Computed values

hexagonal BaPdTe (P63/mmc), neutral Te-site vacancy, 24-atom supercell by HSE06 => computed widest gap near the Fermi level 0.272 eV, computed gap between filled and empty levels 0.272 eV
hexagonal Sc3RhAl3Sn2 (P-62m), (10-10) slab, 18.0 Å thick film by HISS => density of states within about 0.2 eV of the Fermi level 0.251 states/eV per atom
Ba2MgAu6Al (R-3m) by PET-OMat-S (machine-learned potential) => lowest optical phonon at the zone centre (negative if imaginary) 30.47 cm⁻¹
tetragonal Fe5CoNi4 (P4/m), (101) slab, 8.9 Å thick film by HSE06 => net magnetic moment 2.07 μB per atom
orthorhombic TiNb2Ge6 (C222) by r2SCAN+SOC => volume 16.0 Å³ per atom
tetragonal Ca6ZnGa (I4/mmm), (100) slab, 13.1 Å thick film by SG4 => work function 2.90 eV
Zr2RuZn (P4/mmm), (110) surface, 11.5 Å film by PBEsol => work function 4.11 eV
Li2NbO3 (C2/m), (010) surface, 8.8 Å film by HSE06 => ionization potential 4.76 eV